trigonal calcium hexafluorosilicate (CaSiF6) in P312, #149 by DFT-r2SCAN -> ΔE$_{f}$ -3.8 eV atom⁻¹; vs experimental value: CaSiF6 (tetragonal): formation enthalpy -2824 kJ/mol (298.15 K)
cementite-type tricobalt carbide by DFT-r2SCAN -> ΔE$_{f}$ 0.2 eV atom⁻¹; vs experimental value: formation enthalpy 16.511 kJ/mol (298 K)
AlAsO$_{4}$ (aluminum arsenate) in Cmmm by DFT-PBE -> ΔE$_{f}$ -1.9 eV atom⁻¹; vs experimental value: AlAsO4 (P3121): formation enthalpy -1431.1 kJ/mol (298.15 K)
P$_{2}$H$_{4}$ (diphosphane) in P2$_{1}$/c by r2SCAN+D4 -> ΔE$_{f}$ 0.0 eV atom⁻¹
CFe$_{8}$V$_{2}$ in Cmmm by DFT-r2SCAN -> ΔE$_{f}$ -0.1 eV atom⁻¹
Cs4KBr5 in R-3m by DFT-r2SCAN -> ΔE$_{f}$ -2.0 eV atom⁻¹
MoO$_{6}$W in Pmn2$_{1}$ by DFT-PBE -> ΔE$_{f}$ -2.1 eV atom⁻¹
RbAgBr3Cl in C2 by r2SCAN+rVV10 -> ΔE$_{f}$ -0.9 eV atom⁻¹
GdCo3B2 in P6/mmm by DFT-PBE -> ΔE$_{f}$ -0.5 eV atom⁻¹
MnF2 in Pa-3 by r2SCAN+U+rVV10 -> ΔE$_{f}$ -2.9 eV atom⁻¹; vs experimental value: MnF2 (P42/mnm): formation enthalpy -795.5 kJ/mol (298 K)
N$_{4}$Se$_{2}$U$_{3}$Zr in P$\bar{3}$m1 by DFT-r2SCAN -> ΔE$_{f}$ -1.8 eV atom⁻¹
LuHf2N2 in R-3m by DFT-r2SCAN -> ΔE$_{f}$ -1.6 eV atom⁻¹
Fe$_{4}$LiNiO$_{8}$ in R3m by DFT-r2SCAN -> ΔE$_{f}$ -1.6 eV atom⁻¹
Cl$_{4}$Cs$_{2}$Yb in I4/mmm by DFT-r2SCAN -> ΔE$_{f}$ -2.5 eV atom⁻¹
O$_{6}$Pa$_{2}$Sr in P3$_{1}$12 by DFT-r2SCAN -> ΔE$_{f}$ -3.8 eV atom⁻¹
C$_{2}$N$_{2}$O$_{2}$Zn in P$\bar{3}$m1 by r2SCAN+rVV10 -> ΔE$_{f}$ -0.6 eV atom⁻¹
Hf$_{9}$Hg$_{2}$Os$_{7}$Sb$_{2}$ in P4mm by r2SCAN+rVV10 -> ΔE$_{f}$ -0.6 eV atom⁻¹
LiN$_{4}$Ta$_{3}$ in Pnnm by DFT-r2SCAN -> ΔE$_{f}$ -1.4 eV atom⁻¹
LiPd$_{5}$Zn$_{4}$ in P4/mmm by DFT-r2SCAN -> ΔE$_{f}$ -0.6 eV atom⁻¹
Ni3Sb2S2 in C2/m by r2SCAN+rVV10 -> ΔE$_{f}$ -0.3 eV atom⁻¹
Tl2HgGeS4 in I-42m by r2SCAN+rVV10 -> ΔE$_{f}$ -0.4 eV atom⁻¹
Cs2MnSe2 in Ibam by r2SCAN+rVV10 -> ΔE$_{f}$ -1.3 eV atom⁻¹
TlCl (thallium chloride) in Fm$\bar{3}$m by r2SCANh -> ΔE$_{f}$ -1.2 eV atom⁻¹; vs experimental value: TlCl (cubic, Pm-3m): formation enthalpy -203.7 kJ/mol
WSeS (tungsten sulfoselenide) in R3m by DFT-PBE -> ΔE$_{f}$ -0.7 eV atom⁻¹